| Compound | Space group | Theory | Remark | Highest-frequency Γ mode without LO–TO splitting [cm⁻¹] |
|---|---|---|---|---|
| trigonal CuAu2PdIn | P3m1 | SevenNet-0 (machine-learned potential) | without LO-TO splitting | 190 |